Computed values

Formula, Symmetry, Case, Theory, Remark, Substitution energy E_sub [eV]
SnGe4STe4, "Cm, No. 8", "antimony substituting for tellurium (site 4 of 4), 1 in 12", revTPSS, doubtful: it includes the strain energy of another functional's geometry, 0.7
SnGe, Imm2, "As substituting for Ge (site 3 of 5), 1 in 15", DFT-LDA, -, 0.2
YSc4N5, "R-3m, No. 166", "silicon substituting for nitrogen (site 2 of 3), 1 in 15", DFT-LDA, doubtful: it includes the strain energy of another functional's geometry, 6.6
GaAlPAs, "R3m, No. 160", "germanium substituting for aluminum, 1 in 7", rSCAN, doubtful: it includes the strain energy of another functional's geometry, 2.3
Li3Ga2, "R-3m, No. 166", "copper substituting for gallium, 1 in 14", PET-OMat-S (machine-learned potential), -, 0.5
LaIn3, Pm-3m, "Ba substituting for La, 1 in 8", AM05, doubtful: it includes the strain energy of another functional's geometry, 1.2
NaAgSc2Te2Se2, "P4/mmm, No. 123", "zinc substituting for silver, 1 in 4", GGA-PBE, -, -0.5
ordered W0.5Mo0.5N, "Pmc2_1, No. 26", "niobium substituting for molybdenum, 1 in 8", GGA-PBEsol, -, -1.2